Simulation summary

ordered Sn0.4Ge0.6Te (#12), +3.6% shear, axes [100] and [010] by DFT-PBE → strain energy per atom 6.847 meV/atom, shear stress 2.088 GPa
Nb5Ti3N8 (P2/m), -3% uniaxial strain along [010] by MACE-MPA-0 (machine-learned potential) → strain energy per atom 8.086 meV/atom, uniaxial tensile stress (negative in compression) -8.553 GPa
ZnSnPAs (I212121), -1.5% uniaxial strain along [001] by DFT-PBEsol → strain energy per atom 1.151 meV/atom, uniaxial tensile stress (negative in compression) -0.981 GPa
Pd3Si3TaTi2 (#38), +3% shear, axes [010] and [100] by MACE-MPA-0 (machine-learned potential) → strain energy per atom 4.892 meV/atom, shear stress 3.502 GPa
CNTiV (#123), +2% strain applied along the [001] axis by PET-OMAD-S (machine-learned potential) → strain energy per atom 6.055 meV/atom, uniaxial tensile stress (negative in compression) 10.20 GPa
C3N5Nb8 (#47), (001) plane strained biaxially by +1.5%, remaining dimensions unchanged by DFT-PBE (remark: doubtful) → strain energy per atom 9.729 meV/atom
AlBSb2 (#160), (0001) plane strained biaxially by +1%, remaining dimensions unchanged by DFT-PBE → strain energy per atom 2.116 meV/atom, avg. in-plane stress (+ = tension) 1.364 GPa
AgGe2Y2 (#127), (100) plane strained biaxially by +2%, remaining dimensions unchanged by DFT-PBEsol → strain energy per atom 10.03 meV/atom, avg. in-plane stress (+ = tension) 3.581 GPa
MgZnO2 (Pmmn), +1.2% uniaxial strain along [001] by rigid-ion Morse (force field) → strain energy per atom 1.103 meV/atom, uniaxial tensile stress (negative in compression) 3.144 GPa
BN (P-6m2), +3% biaxial strain in the (0001) plane, other dimensions held by rev-vdW-DF2 → strain energy per atom 49.62 meV/atom, avg. in-plane stress (+ = tension) 28.29 GPa
N8Si5Zr (#6), -0.8% (100) biaxial strain by GFN1-xTB (tight binding) → strain energy per atom 1.165 meV/atom, avg. in-plane stress (+ = tension) -1.950 GPa
GeO7SiY2 (#8), -2% strain applied along the [010] axis by DFT-PBEsol → strain energy per atom 1.589 meV/atom, uniaxial tensile stress (negative in compression) -1.715 GPa
BaLiP (#189), +2.4% (0001) biaxial strain by MACE-MPA-0 (machine-learned potential) → strain energy per atom 5.374 meV/atom, avg. in-plane stress (+ = tension) 1.331 GPa
C2GaV (#156), +1.2% (0001) biaxial strain by PET-MAD-S 1.6 (machine-learned potential) → strain energy per atom 4.050 meV/atom, avg. in-plane stress (+ = tension) 4.427 GPa
ordered Hf0.625Ti0.375N (#12), +1.8% shear, axes [010] and [001] by MACE-MPA-0 (machine-learned potential) → strain energy per atom 1.422 meV/atom, shear stress 2.311 GPa
ordered In1.5Al0.5O3 (#146), +0.8% (0001) biaxial strain by PET-OMat-S (machine-learned potential) → strain energy per atom 1.627 meV/atom, avg. in-plane stress (+ = tension) 2.715 GPa